crystal & case & theory & remark & result \\
\hline
Si-doped GaAlAs2 (P-4m2, 3.12% of As sites substituted, 6.8×10²⁰ cm⁻³) & ordered alloy supercell, periodic charge-neutral doping, pristine r2SCAN lattice constants & r2SCAN meta-GGA & not checked against measurements & spin–orbit coupling (SOC) contribution to the depth of E_F below the valence band top for the pure host with rigid bands at the same hole density 0.087 eV \\
cubic ZnS (F-43m) with Cl on 1.56% of the S sites (4.0×10²⁰ cm⁻³) & periodic array of neutral dopants, at the undoped r2SCAN lattice & r2SCAN meta-GGA & not checked against measurements & Δ_SOC(E_F − E_C) for the undoped host with rigid bands at the same electron concentration n 0.000 eV \\
F-43m AlSb with [Cd_Al] = 1.1×10²¹ cm⁻³ (6.25% of Al sites) & periodic impurities in the neutral charge state, lattice vectors from r2SCAN+rVV10 before doping & r2SCAN meta-GGA & not checked against measurements & spin–orbit coupling (SOC) contribution to the depth of E_F below the valence band top for the pure host with rigid bands at the same hole density 0.159 eV \\
F-43m 3C-SiC with S impurities filling 3.12% of the C sites (N_S = 1.5×10²¹ cm⁻³) & periodic dopants in the neutral charge state, lattice vectors of the r2SCAN-relaxed undoped host & r2SCAN meta-GGA & not checked against measurements & Δ_SOC(E_F − E_C) for the undoped host with rigid bands at the same electron concentration n 0.000 eV \\
ZnSe (F-43m) with P on 1.56% of the Se sites (3.4×10²⁰ cm⁻³) & periodic array of neutral dopants, at the undoped r2SCAN lattice & r2SCAN meta-GGA & not checked against measurements & spin–orbit coupling (SOC) contribution to the depth of E_F below the valence band top for the pure host with rigid bands at the same hole density 0.066 eV \\
CdTe (F-43m) with Br on 3.12% of the Te sites (4.5×10²⁰ cm⁻³) & periodic array of neutral dopants, at the undoped r2SCAN+rVV10 lattice & r2SCAN meta-GGA & not checked against measurements & Δ_SOC(E_F − E_C) for the undoped host with rigid bands at the same electron concentration n 0.006 eV \\
InSb (F-43m) with Mg on 6.25% of the In sites (9.0×10²⁰ cm⁻³) & periodic array of neutral dopants, at the undoped r2SCAN+rVV10 lattice & r2SCAN meta-GGA & not checked against measurements & spin–orbit coupling (SOC) contribution to the depth of E_F below the valence band top for the pure host with rigid bands at the same hole density 0.196 eV \\